Within DFT-LDA, antiperovskite InLa3N [Pm-3m, cubic] (at 1 GPa) is found to have a frequency of the lowest Γ-point optical mode (negative values denote imaginary frequencies) of 82.30 cm^-1. ZnGeN2 [R3m, rhombohedral] was studied in PBE+D3(BJ), where its frequency of the lowest Γ-point optical mode (negative values denote imaginary frequencies) equals 117.5 cm^-1. Within PET-OMAD-S (machine-learned potential), Zn3Pt3Sb2 [Pmm2, orthorhombic] is found to have a frequency of the lowest Γ-point optical mode (negative values denote imaginary frequencies) of 37.24 cm^-1. Within DFT (PBEsol), beta-BiAgSe2 (+2.4% uniaxial strain along [11-20]) is found to have a frequency of the lowest Γ-point optical mode (negative values denote imaginary frequencies) of 63.14 cm^-1.